* Zr4Pd2N (Fd-3m): r2SCAN meta-GGA bare intraband plasma frequency ħω_p 2.05 eV, lowest plasmon frequency 12.91 eV, LSPR quality factor −ε′/ε″ (λ = 633 nm) 0.07, solar absorptance αs (opaque) 47 %, daylight transmission at 10 nm thickness 34 %, avg. Im ε_inter for λ from 800 to 2500 nm 39
* hexagonal InNi₂ (P6₃/mmc): r2SCAN meta-GGA bare intraband plasma frequency ħω_p 4.25 eV, minimum principal-axis bare plasma energy ħω_p,min 3.03 eV, lowest plasmon frequency 12.95 eV, LSPR quality factor −ε′/ε″ (λ = 633 nm) 0.41, solar absorptance αs (opaque) 41 %, daylight transmission at 10 nm thickness 44 %
* Ta₃Sc₂MgN₆ (C2/m): r2SCAN meta-GGA bare intraband plasma frequency ħω_p 3.81 eV, minimum principal-axis bare plasma energy ħω_p,min 2.86 eV, lowest plasmon frequency 14.79 eV, LSPR quality factor −ε′/ε″ (λ = 633 nm) 0.28, solar absorptance αs (opaque) 43 %, daylight transmission at 10 nm thickness 35 %
* PdYSb₂ (P4/nmm): r2SCAN meta-GGA bare intraband plasma frequency ħω_p 4.63 eV, minimum principal-axis bare plasma energy ħω_p,min 2.91 eV, lowest plasmon frequency 14.90 eV, LSPR quality factor −ε′/ε″ (λ = 633 nm) 0.52, solar absorptance αs (opaque) 37 %, daylight transmission at 10 nm thickness 40 %
* YAu3Al (P21/m): r2SCAN meta-GGA bare intraband plasma frequency ħω_p 4.38 eV, minimum principal-axis bare plasma energy ħω_p,min 3.55 eV, lowest plasmon frequency 12.32 eV, LSPR quality factor −ε′/ε″ (λ = 633 nm) 0.47, solar absorptance αs (opaque) 35 %, daylight transmission at 10 nm thickness 27 %
* Ga₃Zn₂Cu₄ (C2/m): r2SCAN meta-GGA bare intraband plasma frequency ħω_p 7.18 eV, minimum principal-axis bare plasma energy ħω_p,min 6.13 eV, lowest plasmon frequency 14.13 eV, LSPR quality factor −ε′/ε″ (λ = 633 nm) 0.64, solar absorptance αs (opaque) 25 %, daylight transmission at 10 nm thickness 22 %
* ScTiAg (Cmcm): r2SCAN meta-GGA bare intraband plasma frequency ħω_p 3.05 eV, minimum principal-axis bare plasma energy ħω_p,min 2.07 eV, lowest plasmon frequency 12.14 eV, LSPR quality factor −ε′/ε″ (λ = 633 nm) 0.15, solar absorptance αs (opaque) 40 %, daylight transmission at 10 nm thickness 24 %
* CaAgAl4 (C2/m): r2SCAN meta-GGA bare intraband plasma frequency ħω_p 4.25 eV, minimum principal-axis bare plasma energy ħω_p,min 3.88 eV, lowest plasmon frequency 13.08 eV, LSPR quality factor −ε′/ε″ (λ = 633 nm) 0.37, solar absorptance αs (opaque) 30 %, daylight transmission at 10 nm thickness 15 %
* Al₃CaSi (I4mm): r2SCAN meta-GGA bare intraband plasma frequency ħω_p 5.57 eV, minimum principal-axis bare plasma energy ħω_p,min 3.61 eV, lowest plasmon frequency 14.21 eV, solar absorptance αs (opaque) 39 %, daylight transmission at 10 nm thickness 15 %, hyperbolic window width 0.11 eV
* AlCoFeNb (F4̄3m): r2SCAN meta-GGA bare intraband plasma frequency ħω_p 3.63 eV, lowest plasmon frequency 20.22 eV, solar absorptance αs (opaque) 47 %, daylight transmission at 10 nm thickness 17 %, avg. Im ε_inter for λ from 800 to 2500 nm 20
* Y8Ge3AsS4 (R-3m): r2SCAN meta-GGA bare intraband plasma frequency ħω_p 2.90 eV, lowest plasmon frequency 16.30 eV, solar absorptance αs (opaque) 63 %, daylight transmission at 10 nm thickness 44 %, hyperbolic window width 0.00 eV, avg. Im ε_inter for λ from 800 to 2500 nm 7.3
* Nd₃Li₄Ge₄ (Immm): r2SCAN meta-GGA bare intraband plasma frequency ħω_p 2.72 eV, minimum principal-axis bare plasma energy ħω_p,min 2.20 eV, lowest plasmon frequency 14.12 eV, solar absorptance αs (opaque) 54 %, daylight transmission at 10 nm thickness 29 %, hyperbolic window width 0.00 eV
* SnMg (C2/m): r2SCAN meta-GGA bare intraband plasma frequency ħω_p 7.16 eV, minimum principal-axis bare plasma energy ħω_p,min 5.45 eV, lowest plasmon frequency 13.01 eV, LSPR quality factor −ε′/ε″ (λ = 633 nm) 0.11, solar absorptance αs (opaque) 29 %, daylight transmission at 10 nm thickness 13 %
* Al₄Ni₂ScCa (Amm2): r2SCAN meta-GGA bare intraband plasma frequency ħω_p 4.06 eV, minimum principal-axis bare plasma energy ħω_p,min 3.48 eV, lowest plasmon frequency 14.57 eV, solar absorptance αs (opaque) 42 %, daylight transmission at 10 nm thickness 25 %, hyperbolic window width 0.00 eV
* NiTbB₄ (I4/mmm): r2SCAN meta-GGA bare intraband plasma frequency ħω_p 2.80 eV, lowest plasmon frequency 19.54 eV, solar absorptance αs (opaque) 49 %, daylight transmission at 10 nm thickness 31 %, hyperbolic window width 0.00 eV, avg. Im ε_inter for λ from 800 to 2500 nm 29
* ordered VW₂.₅Mo₀.₅ (Pbam): r2SCAN meta-GGA bare intraband plasma frequency ħω_p 6.40 eV, minimum principal-axis bare plasma energy ħω_p,min 6.14 eV, LSPR quality factor −ε′/ε″ (λ = 633 nm) 0.07, solar absorptance αs (opaque) 36 %, daylight transmission at 10 nm thickness 19 %, hyperbolic window width 0.00 eV